Computed values

Calculations on the reaction Si-H* + GeH4 → Si-GeH3* + H2 on H/Si(100)-(2×1) at one H per dimer atom (slab cell with a surface area of 1.18 nm²) with ωB97M-V//r2SCAN+rVV10 (remark: r2SCAN+rVV10 missed its lab check on barriers; a lower path may exist) yield an activation barrier relative to the adsorbed state of 2.82 eV and an ETS relative to the separated reactants of 2.56 eV. Calculations on the reaction SiCl3* + H* → SiCl2* + HCl(g) (elimination from an adsorbed fragment; the group's Cl leaves with the other site's H, and its Si atom bonds to that site) at neighbouring atoms of two dimers in one row (Ge-SiCl3 and Ge-H) on otherwise H-covered Si(001)-2×1 (2.36 nm² cell) with HSE06-D3(BJ)//r2SCAN+rVV10 (remark: not checked against measurements) yield an energy barrier of 2.94 eV and an Ea,rev (from adsorbed products) of 1.30 eV. With rev-vdW-DF2//r2SCAN+rVV10, we obtain for the reaction Cl* + aniline → NHPh* + HCl on β-Si3N4(0001) terminated with 6.0 Cl/nm² and 6.0 NH/nm² (slab cell with a surface area of 1.50 nm²) (remark: r2SCAN+rVV10 missed its lab check on barriers) an activation barrier relative to the adsorbed state of 1.65 eV and an ETS relative to the separated reactants of 1.29 eV. With r2SCAN+rVV10, we obtain for the etch step XeF2(g) → F (on 1 Si) + XeF (on 1 Si) (XeF2 breaking its Xe-F bond) on Si-Co-Si trilayer termination of clean CoSi2(111) (A = 1.10 nm² per surface cell) (remark: not checked against measurements; no saddle was found) a forward activation energy, relative to the initial state (IS) of 0.00 eV. Calculations on the reaction Ti-O + H2O → Ti-OH + H-O of one molecule with one Ti-O bond in amorphous TiSi2O6 (at one 1.75 Å bond picked for a low transition state, with the attacked Ti bonded to 4 O, and the leaving O to 2 Ti at an angle of 99° to the bond) with r2SCAN+rVV10 (remark: barely checked against measurements; a learned potential made the glass; other bonds change too; probably about 0.2 eV too low, to judge by coupled cluster on molecules; the search is unsure in glasses with a metal; the attacked bond doesn't fully break) yield an ETS − E(lowest state of the molecule beside the bond) of 0.96 eV. With HSE06-D3(BJ)//r2SCAN+rVV10, we obtain for the reaction C2H5* → H* + C2H4(g) (β-hydride elimination; the group's β H atom goes to a surface Ga atom that is two bonds from its site) at two bonded surface atoms (Ga-C2H5 and N-H) on otherwise unpassivated GaN(10-10) surface (lateral cell area of 1.32 nm²) (remark: not checked against measurements) an energy barrier of 1.65 eV, an Ea,rev (from adsorbed products) of 0.20 eV and an overall energy barrier including desorption (largest rise from any state to a later one) of 2.39 eV. Calculations on the reaction O-H* + SiMe3(OMe) → O-SiMe2(OMe)* + CH4 (first ligand exchange) on hydroxylated α-cristobalite SiO2(101) with 4.9 single silanols per nm² (lateral cell area of 1.63 nm²) with rev-vdW-DF2//r2SCAN+rVV10 (remark: r2SCAN+rVV10 missed its lab check on barriers) yield an Ea from the adsorbed state of 1.91 eV, an ETS relative to separated reactants of 1.16 eV and an Ea,rev (from adsorbed products) of 3.08 eV. With optB88-vdW//r2SCAN+rVV10, we obtain for the reaction MoF6 → MoF4* + F* + F* (in which further bonds part too) on clean W(110) (slab cell with a surface area of 1.13 nm²) (remark: r2SCAN+rVV10 missed its lab check on barriers; a higher saddle may lie on the way; a structure isn't fully relaxed; its electronic state is in doubt; other bonds change too; the saddle may be that of another motion) an activation barrier relative to the adsorbed state of 0.05 eV and an ETS relative to the separated reactants of -2.71 eV. With RPBE//r2SCAN+rVV10, we obtain for the reaction H* + H* → H2(g) (recombinative desorption) at neighbouring atoms of two dimers in one row (Si-H and Si-H) on otherwise clean Si0.75Ge0.25(001)-2×1, strained to the lattice of Si (−1.0%) (2.36 nm² cell) (remark: r2SCAN+rVV10 missed its lab check on barriers; one random arrangement of the alloy) an energy barrier of 1.76 eV and an Ea,rev (from adsorbed products) of 0.38 eV. Calculations on the reaction GeH3* → GeH2* + H* (decomposition of an adsorbed fragment; the group's H moves to a surface Si atom that is three or more bonds from its site, and its Ge atom bonds to a surface Si atom that is bonded to its site) at the two atoms of one dimer (Si-GeH3 and Si-H) on otherwise clean Si(001)-2×1, with one C atom in the nearest like top site that isn't bonded to the site (2.36 nm² cell) with rev-vdW-DF2//r2SCAN+rVV10 (remark: r2SCAN+rVV10 missed its lab check on barriers; a bare dimer is flat rather than buckled in some state; a higher saddle may lie on the way; a spin crossing wasn't calculated; a structure isn't fully relaxed) yield an energy barrier of 0.86 eV and an energy barrier of the reverse step of 0.59 eV. With rev-vdW-DF2//r2SCAN+rVV10, we obtain for the reaction O-H* + SiMe3(NMe2) → O-SiMe3* + HNMe2 (first ligand exchange) on hydroxylated α-Al2O3(1-102), with 4.1 terminal OH and 4.1 bridging OH per nm² (lateral cell area of 1.22 nm²) (remark: r2SCAN+rVV10 missed its lab check on barriers; other bonds change too; the saddle may be that of another motion) an Ea from the adsorbed state of 0.29 eV, an ETS relative to separated reactants of -0.47 eV, an Ea,rev (from adsorbed products) of 0.87 eV and an overall energy barrier including desorption (largest rise from any state to a later one) of 0.46 eV. With RPBE//r2SCAN+rVV10, we obtain for the ligand transfer O* + Hacac → O-H* + acac*, which hands acac to a top Y atom (originally bonded to 5 O) on bare bixbyite Y2O3(111) (1.94 nm² cell) (remark: not checked against measurements; a lower path may exist) an Ea from the adsorbed state of 0.09 eV, a transition state energy with respect to the separated reactants of 0.01 eV and an Eb,rev of 1.02 eV. Calculations on the etch step CCl4(g) → CCl (on 4 Ti) + 3 Cl (each on 3 Ti) (CCl4 breaking its C-Cl bond) on clean Ti(0001) (A = 1.19 nm² per surface cell) with r2SCAN+rVV10 (remark: not checked against measurements; no saddle was found; r2SCAN+rVV10's magnetism here may be an artefact) yield a forward activation energy, relative to the initial state (IS) of 0.00 eV. With HSE06-D3(BJ)//r2SCAN+rVV10 with a ωB97M-V cluster correction, we obtain for the etch step (*Ge)2(*GeH)GeH + HF(g) + H2O(g) → (*Ge)(*GeH)GeHF + *GeH + H2O(g) (HF breaking the Ge-Ge back bond, with H2O as the proton's relay) on Ge(100)-(2×1), with one H on each dimer atom (1.28 nm² cell) (remark: r2SCAN+rVV10 missed its lab check on barriers) an Ea (from the adsorbed state) of 2.02 eV, a TS energy relative to isolated reactants of 1.30 eV and an Ea,rev (from adsorbed products) of 1.34 eV. Calculations on the reaction BH3(g) → BH2* + H* (dissociative adsorption; BH2 goes to the Si atom and H to the P atom) at the two atoms of one dimer (bare Si and bare P) on clean Si(001)-2×1 (2.36 nm² cell) with rev-vdW-DF2//r2SCAN+rVV10 (remark: r2SCAN+rVV10 missed its lab check on barriers; a lower path may exist) yield an Ea from the adsorbed state of 0.95 eV, an ETS relative to separated reactants of -0.66 eV and an energy barrier of the reverse step of 0.45 eV. Calculations on the reaction SiMe3Cl → SiC3H9* + Cl* (SiMe3Cl = chlorotrimethylsilane) on clean Mo(110) (slab cell with a surface area of 1.12 nm²) with rev-vdW-DF2//r2SCAN+rVV10 (remark: r2SCAN+rVV10 missed its lab check on barriers) yield an activation barrier relative to the adsorbed state of 0.37 eV and an ETS relative to the separated reactants of -0.32 eV. Calculations on the reaction Si-N + NH3 → Si-NH2 + H-N of one molecule with one Si-N bond in Hf2Si2O5N2 in the amorphous state (one site chosen for a low TS energy: bond length 1.78 Å, Si under attack bound to 2 O and 2 N, departing N bound to 1 Si and 3 Hf at 98°, 112° and 136° from the bond) with rev-vdW-DF2 on r2SCAN+rVV10 geometries (remark: barely checked against measurements; a learned potential made the glass; other bonds change too; probably about 0.2 eV too low, to judge by coupled cluster on molecules; the search is unsure in glasses with a metal; the highest of 2 saddles; includes the molecule's move from another atom, where it may react more easily; a higher saddle may lie on the way) yield an ETS − E(lowest state of the molecule beside the bond) of 0.38 eV. Calculations on the reaction O-H* + Hf(NEtMe)4 → O-Hf(NEtMe)3* + HNEtMe (Hf(NEtMe)4 = tetrakis(ethylmethylamido)hafnium) at a full inhibitor layer of aniline (bound by aniline + OH* → C6H6N* + H2O; 4.2 per nm²), less one molecule per cell, on amorphous HfO2 film surface with an areal OH density of 6.7/nm² (slab cell with a surface area of 1.19 nm²) with HSE06-D3(BJ)//r2SCAN+rVV10 (remark: not checked against measurements; a surface atom is drawn up, over an unknown barrier; an unconfirmed saddle; crowded by its periodic images; one patch of a glass that a learned potential made) yield an activation barrier relative to the adsorbed state of 1.32 eV. Calculations on the reaction Ru(EtCp)2 → C14H17Ru* + H* (by C-H scission, on the surface's metal atoms; Ru(EtCp)2 = bis(ethylcyclopentadienyl)ruthenium) at a full inhibitor layer of butylamine (bound by BuNH2 → C4H10N* + ½ H2; 5.6 per nm²) on bare TiN(100) (1.78 nm² cell) with r2SCAN+rVV10 (remark: not checked against measurements; a higher saddle may lie on the way; from a constrained structure, not a true saddle; its electronic state is in doubt; other bonds change too) yield an activation barrier relative to the adsorbed state of 2.81 eV. Calculations on the etch step *PtF2 + *F → PtF3(g) (the Pt is an adatom, and takes F from the terrace) on Pt(111) + 0.9 F nm⁻² (terrace) (A = 1.07 nm² per surface cell) with RPBE//r2SCAN+rVV10 (remark: not checked against measurements; its electronic state is in doubt) yield a reaction barrier of 0.65 eV and a reverse activation barrier relative to the adsorbed products of 1.16 eV. With r2SCAN+rVV10, we obtain for the etch step *TiF2 + HF(g) → *TiF2-F + H (on 1 F) (HF splitting its H-F bond) on fluorinated anatase TiO2(101), with 5.2 terminal F and 5.2 bridging F per nm² (1.16 nm² slab model) (remark: not checked against measurements) an Ea (from the adsorbed state) of 0.71 eV and a TS energy relative to isolated reactants of 0.45 eV. With optB88-vdW//r2SCAN+rVV10, we obtain for the reaction OH* + Hacac → acac* + H2O (Hacac = acetylacetone (enol)) on disordered RuO2 adlayer on Ru(0001) with surface OH coverage of 3.8 per nm² (model of native RuOx on Ru) (slab cell with a surface area of 1.57 nm²) (remark: r2SCAN+rVV10 missed its lab check on barriers; an unconfirmed saddle; its electronic state is in doubt; one patch of a glass that a learned potential made) an activation barrier relative to the adsorbed state of 0.73 eV and an ETS relative to the separated reactants of -0.48 eV. Calculations on the reaction Ru(EtCp)2 → Ru(EtCp)* + EtCp* (Ru(EtCp)2 = bis(ethylcyclopentadienyl)ruthenium) on clean Ru(0001) (slab cell with a surface area of 1.01 nm²) with r2SCAN+rVV10 (remark: this method missed its lab check on barriers; a higher saddle may lie on the way; a structure isn't fully relaxed; crowded by its periodic images; the adsorbed molecule has a nearly broken bond) yield an activation barrier relative to the adsorbed state of 1.76 eV. Calculations on the reaction Zn(CH3)2(g) → ZnCH3* + CH3* (dissociative adsorption; ZnCH3 goes to the P atom and CH3 to the In atom) at two bonded surface atoms (bare In and bare P) on clean InP (110) (lateral cell area of 1.47 nm²) with ωB97M-V//r2SCAN+rVV10 (remark: r2SCAN+rVV10 missed its lab check on barriers) yield an Ea from the adsorbed state of 0.45 eV, an ETS relative to separated reactants of -0.51 eV, an energy barrier of the reverse step of 0.85 eV and a ΔE‡_overall, largest rise from any state to a subsequent one of 0.45 eV. With optB88-vdW//r2SCAN+rVV10, we obtain for the reaction Ru(tmm)(CO)3 → Ru(tmm)(CO)2* + CO (Ru(tmm)(CO)3 = tricarbonyl(trimethylenemethane)ruthenium) on amorphous MoO3 with an OH density of 4.1 nm⁻², as a model of native Mo oxide (slab cell with a surface area of 1.46 nm²) (remark: r2SCAN+rVV10 missed its lab check on barriers; a lower path may exist; its electronic state is in doubt; may be too low, as electrons probably enter the slab's coarsely sampled conduction band; one patch of a glass that a learned potential made) an activation barrier relative to the adsorbed state of 1.82 eV and an ETS relative to the separated reactants of 0.91 eV. Calculations on the reaction Cl(g) + H* → HCl(g) (abstraction by a radical) at a surface C atom at a step's edge on stepped H-terminated 4H-SiC(0001) surface with bilayer-high steps (lateral cell area of 2.62 nm²) with HSE06-D3(BJ)//r2SCAN+rVV10 with a ωB97M-V cluster correction (remark: r2SCAN+rVV10 missed its lab check on barriers; a barrierless path may exist; a higher saddle may lie on the way; other bonds change too) yield an activation energy relative to the initial point of the path of 0.86 eV, an ETS relative to separated reactants of -0.01 eV, a reverse barrier relative to an intermediate state of 0.46 eV and an overall energy barrier including desorption (largest rise from any state to a later one) of 0.88 eV. Calculations on the reaction NH2* + H* → NH3(g) (recombinative desorption) at two neighbouring top atoms (Ga-NH2 and Ga-H) on otherwise H-terminated GaN(0001) with one Al atom substituted at the nearest equivalent top-layer site not bonded to the reaction site (three-quarters of the surface atoms H-terminated, A = 1.05 nm² per cell) with r2SCAN+rVV10 (remark: this method missed its lab check on barriers; the surface rearranged as it relaxed) yield an activation energy relative to the initial point of the path of 1.68 eV, an Ea,rev (from adsorbed products) of 0.48 eV and an overall energy barrier including desorption (largest rise from any state to a later one) of 2.95 eV. With rev-vdW-DF2 on r2SCAN+rVV10 geometries, we obtain for the reaction Si-H + HF → Si-F + H2 of one molecule with one Si-H bond in a-Si:H with C_H = 10 at.% (simulation cell: H12Si108) (at the bond with the lowest-energy activated complex found) (remark: barely checked against measurements; a learned potential made the glass; probably about 0.2 eV too low, to judge by coupled cluster on molecules) an ETS − E(lowest state of the molecule beside the bond) of 1.34 eV. Calculations on the reaction [C5H7O2]* + Ru(EtCp)2 → EtCp* + [C5H7O2]Ru(EtCp)* (Ru(EtCp)2 = bis(ethylcyclopentadienyl)ruthenium) at a full inhibitor layer of acetylacetone (enol) (bound by Hacac + OH* → C5H7O2* + H2O; 3.1 per nm²) on amorphous Ta2O5 film surface with an areal OH density of 4.7/nm² (slab cell with a surface area of 1.27 nm²) with optB88-vdW//r2SCAN+rVV10 (remark: not checked against measurements; a higher saddle may lie on the way; crowded by its periodic images; from a constrained structure, not a true saddle; one patch of a glass that a learned potential made; the constraint may raise the top; the slab has a lower form) yield an activation barrier relative to the adsorbed state of 4.32 eV. Calculations on the reaction Na-O + H2O → Na-OH + H-O of one molecule with one Na-O bond in Na2Si2O5 in the amorphous state (one site picked for a low TS, d(Na–O) = 2.48 Å, CN(attacked Na) = 4 O, CN(leaving O) = 1 Si + 3 Na, angles to the bond at O = 96°, 120°, 121°) with r2SCAN+rVV10 (remark: barely checked against measurements; a learned potential made the glass; other bonds change too; probably about 0.2 eV too low, to judge by coupled cluster on molecules; the search is unsure in glasses with a metal; leaves out any barrier to the bond's final parting) yield an ETS − E(lowest state of the molecule beside the bond) of 0.53 eV. Calculations on the ligand transfer O* + SF4 → O-SF3* + F*, which hands F to a top In atom (originally bonded to 5 O) on bare bixbyite-type In2O3(111) (A = 1.78 nm² per surface cell) with HSE06-D3(BJ)//r2SCAN+rVV10 (remark: not checked against measurements; a lower path may exist; the ligand ends on another atom) yield an Ea from the adsorbed state of 0.17 eV, a transition state energy with respect to the separated reactants of -0.66 eV and a max_(i<j) (Ej − Ei) along the reaction path of 0.17 eV. With HSE06-D3(BJ)//r2SCAN+rVV10, we obtain for the reaction PH3(g) → PH2* + H* (dissociative adsorption) at the two atoms of one dimer (bare Si and bare Si) on clean (2×1)-reconstructed Si0.25Ge0.75(001) (lateral cell area of 2.51 nm²) (remark: r2SCAN+rVV10 missed its lab check on barriers; one random arrangement of the alloy) an Ea from the adsorbed state of 0.83 eV, an ETS relative to separated reactants of -0.56 eV and an energy barrier of the reverse step of 1.78 eV.